{"formula": "MnPt3Sb8", "sg": "R-3", "xc": "DFT-PBEsol", "remark": "not the ground state", "aggregate shear-wave velocity VS [km s⁻¹]": 2.214, "elastic Debye temperature θD [K]": 261.0}
{"formula": "WRuCuNi", "sg": "Pmmm", "xc": "DFT-r2SCAN", "aggregate shear-wave velocity VS [km s⁻¹]": 2.696, "elastic Debye temperature θD [K]": 385.0}
{"formula": "Mn3FeB2C2", "sg": "Pm", "xc": "MACE-MPA-0 (machine-learned potential)", "remark": "doubtful: it relaxed to a cell whose proportions differ from the given one's by over 8%", "aggregate shear-wave velocity VS [km s⁻¹]": 4.143, "elastic Debye temperature θD [K]": 704.0}
{"formula": "Fe8Co2Pd4CuNi", "sg": "I4/mmm", "xc": "EAM (force field)", "aggregate shear-wave velocity VS [km s⁻¹]": 2.261, "elastic Debye temperature θD [K]": 326.0}
{"formula": "IrRuRh4Ni2Al8", "sg": "Imm2", "xc": "MACE-MPA-0 (machine-learned potential)", "aggregate shear-wave velocity VS [km s⁻¹]": 3.425, "elastic Debye temperature θD [K]": 481.0}
{"formula": "ordered HgSe0.75S0.25", "sg": "Cm", "xc": "Stillinger-Weber (force field)", "aggregate shear-wave velocity VS [km s⁻¹]": 1.568, "elastic Debye temperature θD [K]": 174.0}
{"formula": "CoNi5Al9", "sg": "R3", "xc": "MEAM (force field)", "aggregate shear-wave velocity VS [km s⁻¹]": 3.455, "elastic Debye temperature θD [K]": 476.7}
{"formula": "Lu4Sc2IrO12", "sg": "P1", "xc": "MACE-MPA-0+D3(BJ) (machine-learned potential)", "aggregate shear-wave velocity VS [km s⁻¹]": 2.810, "elastic Debye temperature θD [K]": 406.7}